Computed values

When CsLuO₂ (space group P6₃/mmc, hexagonal) is calculated with HSE06, the calculated minimum vertical gap between the valence and conduction bands is 4.41 eV and the calculated E_g (with SOC) is 3.98 eV.

We ran HSE06 on ordered In₀.₅Ga₀.₅S (space group R3m, rhombohedral) and found that its calculated minimum vertical gap between the valence and conduction bands is 1.86 eV and its calculated E_g (with SOC) is 1.86 eV.

When ZnCl₂ (space group P2₁/c, monoclinic) is calculated with HSE06, the calculated minimum vertical gap between the valence and conduction bands is 5.57 eV.

When NaTh₂P₃ (space group Immm, orthorhombic) is calculated with HSEsol, the calculated minimum vertical gap between the valence and conduction bands is 0.72 eV, the calculated E_g (with SOC) is 0.65 eV, the ρ is 6.34 g/cm3 and the energy above the convex hull of competing phases is 68 meV/atom.